First-principles data

When Fe2Pt2Ni3 [#65] is calculated with GGA-PBEsol, the density of states within about 0.2 eV of the Fermi level is 1.215 states/eV per atom, the spin polarisation near the Fermi level is -41.83 % and the largest spin moment on one atom is 2.564 μB.
When CrAs2Se6 [#146] (on the lattice of CrP2Se6) is calculated with LDA, the density of states within about 0.2 eV of the Fermi level is 0.654 states/eV per atom, the spin polarisation near the Fermi level is 52.48 % and the largest spin moment on one atom is 2.732 μB.
We ran r²SCAN on Zr3Fe2Cu [#65] (-1% biaxial strain in the (001) plane) and found that its density of states within about 0.2 eV of the Fermi level is 0.589 states/eV per atom, its energy relative to the unstrained cell is 3.020 meV/atom and its mean in-plane stress, positive in tension is -2.856 GPa.
When HfZrZn2Ga4 [#139] (+1% biaxial strain in the (110) plane) is calculated with rMS-RPBEl, the density of states within about 0.2 eV of the Fermi level is 0.268 states/eV per atom.
We ran TM on Ba4Mg3Zn [P4/mmm] (+2.4% biaxial strain in the (001) plane) and found that its density of states within about 0.2 eV of the Fermi level is 0.880 states/eV per atom.
We ran r²SCAN on Ti6FeGa2 [#189] and found that its density of states within about 0.2 eV of the Fermi level is 1.143 states/eV per atom.
When Mn6O [#162] (-1.5% uniaxial strain along [11-20]) is calculated with r²SCAN, the density of states within about 0.2 eV of the Fermi level is 1.042 states/eV per atom, the energy relative to the unstrained cell is 2.090 meV/atom and the uniaxial stress, positive in tension is -4.381 GPa.
When VSTe [#24] is calculated with revTPSS, the density of states within about 0.2 eV of the Fermi level is 0.657 states/eV per atom, the spin polarisation near the Fermi level is 99.95 % and the largest spin moment on one atom is 1.291 μB.
When Fe3Ni5 [#166] (+0.8% biaxial strain in the (0001) plane) is calculated with r²SCAN, the density of states within about 0.2 eV of the Fermi level is 0.859 states/eV per atom, the spin polarisation near the Fermi level is -67.84 %, the largest spin moment on one atom is 2.943 μB, the energy relative to the unstrained cell is 1.770 meV/atom and the mean in-plane stress, positive in tension is 3.132 GPa.
When Sr3Zn4Si2 [C2/m] (+1.5% biaxial strain in the (001) plane) is calculated with GGA-PBEsol, the density of states within about 0.2 eV of the Fermi level is 0.447 states/eV per atom, the energy relative to the unstrained cell is 3.314 meV/atom and the mean in-plane stress, positive in tension is 1.602 GPa.
When Ti6CO2 [#162] is calculated with r²SCAN, the density of states within about 0.2 eV of the Fermi level is 0.747 states/eV per atom, the shear modulus (Hill average) is 81.00 GPa, the Young's modulus (Hill average) is 213.6 GPa, the elastic constant C11 is 327.9 GPa, the elastic constant C12 is 139.6 GPa and the elastic constant C13 is 122.0 GPa.
We ran HSE on In3Al2P5 [#123] and found that its density of states within about 0.2 eV of the Fermi level is 0.253 states/eV per atom.
We ran MS1 on BaSrAl4Ge4 [#65] and found that its density of states within about 0.2 eV of the Fermi level is 0.193 states/eV per atom.
When CaPt2AlSn [#129] (+2% uniaxial strain along [110], other dimensions held) is calculated with WC, the density of states within about 0.2 eV of the Fermi level is 0.568 states/eV per atom.
When PtAl4Ge [P4/mmm] is calculated with LDA, the density of states within about 0.2 eV of the Fermi level is 0.235 states/eV per atom.
We ran GGA-PBEsol on TiCo7 [#187] (-0.75% biaxial strain in the (0001) plane) (remark: doubtful) and found that its density of states within about 0.2 eV of the Fermi level is 1.110 states/eV per atom, its spin polarisation near the Fermi level is -51.21 %, its largest spin moment on one atom is 1.409 μB, its energy relative to the unstrained cell is 1.796 meV/atom and its mean in-plane stress, positive in tension is -3.573 GPa.
When VNiSi [#189] is calculated with AM05 (remark: not the ground state), the density of states within about 0.2 eV of the Fermi level is 1.042 states/eV per atom, the spin polarisation near the Fermi level is 10.45 % and the largest spin moment on one atom is 0.242 μB.
When Ni2B (dinickel boride) [#140] (+0.5% uniaxial strain along [001]) is calculated with LDA (VWN), the density of states within about 0.2 eV of the Fermi level is 0.606 states/eV per atom.
When A15 Nb3Si (-2.4% biaxial strain in the (111) plane) is calculated with LDA, the density of states within about 0.2 eV of the Fermi level is 1.204 states/eV per atom, the energy relative to the unstrained cell is 19.11 meV/atom and the mean in-plane stress, positive in tension is -8.346 GPa.
When CdSn2Se2Te [Fmm2] (on the lattice of GeSn2Se2Te) is calculated with LDA, the density of states within about 0.2 eV of the Fermi level is 0.213 states/eV per atom.
We ran r2SCAN+rVV10 on Na4SrCS [#187] and found that its density of states within about 0.2 eV of the Fermi level is 0.195 states/eV per atom.
We ran r²SCAN on VFe2Pd6 [#69] (-3% uniaxial strain along [001], other dimensions held) (remark: doubtful) and found that its density of states within about 0.2 eV of the Fermi level is 0.658 states/eV per atom, its spin polarisation near the Fermi level is -51.41 %, its largest spin moment on one atom is 3.317 μB, its energy relative to the unstrained cell is 9.330 meV/atom and its uniaxial stress, positive in tension is -7.089 GPa.
We ran WC on BaCuF6 [#166] and found that its density of states within about 0.2 eV of the Fermi level is 0.491 states/eV per atom, its spin polarisation near the Fermi level is 95.13 % and its largest spin moment on one atom is 0.476 μB.
We ran GGA-PBEsol on Rh8Au [#139] (on the lattice of Rh8Ni) and found that its density of states within about 0.2 eV of the Fermi level is 1.421 states/eV per atom.